{"compound": "amorphous In-Ga-O with In:Ga = 1:1", "system": "O atom (bonded to 3 Ga at 1.83 to 1.96 Å), defect-free quenched configuration #3", "method": "r2SCAN meta-GGA", "remark": "such values missed their lab check; a learned potential made the glass", "¹⁷O quadrupole coupling C_Q (eQV_zz/h) [MHz]": 5.93, "asymmetry parameter of the nuclear quadrupole interaction": 0.17}
{"compound": "a-SiO2 slab with 4.1 surface OH per nm²", "system": "bis(ethylcyclopentadienyl)ruthenium adsorbed on a full inhibitor layer of 2,2,6,6-tetramethyl-3,5-heptanedione (enol) (bound by Hthd + OH* → C11H19O2* + H2O; 1.4 per nm²), less one molecule per cell,, 1.45 nm² supercell, gas pressure 10 Pa", "method": "transition-state theory on HSE06-D3(BJ)//r²SCAN+rVV10", "remark": "not checked against measurements; one patch of a glass that a learned potential made; the slab has a lower form; with estimated vibrations", "log₁₀ of the equilibrium fractional surface coverage of the undissociated molecule at 250 °C, reactions excluded": -4.8}
{"compound": "reaction Ru(cymene)(chd)* → Ru(cyclo[C(CH(CH3)2)CHCHC(CH2)CHCH])(chd)* + H* on Ru(0001) precovered with 5.0 H per nm²", "system": "1.59 nm² cell, chd: 1,3-cyclohexadiene, cymene: p-cymene", "method": "optB88-vdW//rev-vdW-DF2", "remark": "the same calculation in rev-vdW-DF2 missed its lab check on clean surfaces' barriers; the search may have missed a lower arrangement of the layer; any barrier to entering the layer is left out", "transition-state energy referenced to the vapor-phase reactant [eV]": -1.25}
{"compound": "Rh (rhodium)", "space_group": "#225", "system": "Br_i defect, energetically favored site, bromine surrounded by 6 Rh, supplied by HBr decomposition giving off H2", "method": "r²SCAN+rVV10 on rescaled r²SCAN geometries", "remark": "not checked against measurements; the small cell strains the interstitial, raising its energy", "solution energy E_sol excluding zero-point energy [eV]": 7.61, "solution energy E_sol with r²SCAN ZPE [eV]": 7.63}
{"compound": "Cu_Si in PtSi(011) (Si-terminated, top-plane site)", "system": "unit cell with b < a < c", "method": "RPBE on rescaled rev-vdW-DF2 geometries", "remark": "the same calculation in rev-vdW-DF2 missed its lab check on pure metals", "energy to replace one silicon atom with copper using the elemental solids as reservoirs [eV]": 0.45, "energy change on moving the impurity to this site from an equivalent site 5.1 Å below the surface [eV]": -0.06}
{"compound": "gas-phase ion-pair formation e⁻ + GaMe2(dmae) → GaMe(dmae)⁺ + CH3⁻ + e⁻", "system": "dmae: 2-dimethylaminoethoxo", "method": "ωB97M-V//ωB97X-D3(BJ)", "remark": "not checked against measurements", "0 K thermochemical threshold energy [eV]": 8.37}
{"compound": "CH3C(CH)C(CH2)CH3* → CH3C(C)C(CH2)CH3* + H* step on ruthenium/silicon-terminated CsCl-type RuSi(110)", "method": "rev-vdW-DF2", "C-H bond length in the transition state (breaking bond) [angstrom]": 1.62, "ν‡ (magnitude of the imaginary frequency, fixed slab) [cm⁻¹]": 737, "Bader charge on the adsorbate in the transition state (net) [e]": -1.03, "change in forward activation energy on including zero-point energy [eV]": -0.19}
{"compound": "free pair of neutral hydrogen and rhodium atoms", "system": "different orbitals for different spins, lowest state found", "method": "scalar-relativistic LDA", "remark": "unlike r2SCAN's", "Nα − Nβ at R = 0.3 Å": 0.00, "Nα − Nβ at R = 0.35 Å": 0.00}